{"compound": "SiH3N(CH3)2(ads) → N(CH3)2(ads) + SiH3(ads) on NbSi2(10-12) (Si termination, Si precoverage 13.7 nm⁻²)", "system": "1.53 nm² cell", "method": "rev-vdW-DF2", "remark": "the layer has a lower arrangement that the search missed; the surface itself rearranges", "r(N···Si) of the scissile bond in the transition structure [angstrom]": 2.08, "magnitude of the imaginary frequency at the transition state in the rigid-slab approximation [cm-1]": 154, "net QTAIM charge on the adsorbate in the transition state [e]": -0.34, "ZPE correction to the forward barrier [eV]": -0.04}